formula & case & method & remark & lowest formation energy plus long-range migration barrier (charge +1) [eV] \\
\hline
interstitial H in amorphous In-Si-Zn oxide (In:Si:Zn = 3:1:2) & 145-atom sample no. 1, Fermi level at the conduction band minimum, against ½H2 & DFT (r2SCAN) & a learned potential made the glass; the activation energy is too high, to judge by measurements on In-Ga-Zn oxides & 0.06 \\